First-principles data

Calculations on a Ga atom (neighbours O at 1.86, 1.88, 1.95, 2.01 and 2.02 Å; nearest metal Zn at 2.79 Å; 2.38 Å from the defect) at an O vacancy (charge +2; the missing O was bonded to 1 In, 2 Ga and 1 Zn; nearest metals In at 2.3 Å, Zn at 2.3 Å, Ga at 2.4 Å, Ga at 2.7 Å and Ga at 2.9 Å) in amorphous InGaZnO4 with DFT-r2SCAN (remark: such values missed their lab check; a learned potential made the glass; includes a lasting rearrangement of the glass) yield a gallium-71 quadrupolar coupling C_Q of 13.0 MHz and an EFG asymmetry parameter η of 0.75.